First-principles data

1. ClNa<sub>3</sub>O [Pm-3m], neutral Li<sub>i</sub> center, 35-atom supercell, referenced to the pure elements: BLYP (remark: doubtful: it includes the strain energy of another functional's geometry) ΔE<sub>f</sub> 2.1 eV
2. Hf<sub>2</sub>S<sub>6</sub>Zr [P-3m1], neutral S<sub>Zr</sub> center, 36-atom supercell, referenced to the pure elements: PET-OMat-S (machine-learned potential) (remark: doubtful: it includes the strain energy of another functional's geometry) ΔE<sub>f</sub> 6.3 eV
3. WC-type NNb, (11-20) facet, slab thickness = 8.9 Å: PBE E<sub>vac</sub> − E<sub>F</sub> 4.1 eV; vs observed: NNb (phase not stated): work function 3.92 eV
4. C54-Si<sub>2</sub>Ti, neutral V<sub>Si</sub> center, Ti-rich limit, 36-atom supercell: PBE (remark: doubtful: it includes the strain energy of another functional's geometry) ΔE<sub>f</sub> 1.6 eV
5. TiVW2N2 [Imm2]: PET-OMAD-S (machine-learned potential) V/N 11 Å^3/atom
6. Ba2BiTaO6 [R-3]: PBEsol unit-cell edge length a 6.074 angstrom, c 14.60 angstrom
7. PtSi<sub>2</sub>Ti [Pmn2<sub>1</sub>]: SevenNet-l3i5 (machine-learned potential) bulk modulus B<sub>0</sub> 152 GPa
8. FeMnNi [P3m1], (11-20) facet, slab thickness = 6.1 Å: PBEsol (remark: doubtful) average DOS within approximately ±0.2 eV of the Fermi level 1.636 states/eV per atom
9. BGaP<sub>2</sub> [R3m], neutral V<sub>Ga</sub> center, in-plane biaxial strain of +1%, (0001) orientation (pseudocubic {111}), 28-atom simulation cell: PBEsol (remark: doubtful) total spin magnetic moment of the cell 0.000 Bohr magnetons, largest atomic spin magnetic moment 0.000 Bohr magnetons
10. Nb3Mo4 [C2/m]: PBE minimum nearest-neighbour distance 2.737 angstrom
11. K<sub>8</sub>P<sub>5</sub>Sb [Amm2]: PET-MAD-S 1.6 (machine-learned potential) V/N 31 Å^3/atom
12. Al<sub>2</sub>CO [P-6m2], (11-20) facet, slab thickness = 3.5 Å: HSE06@PBE EA 3.0 eV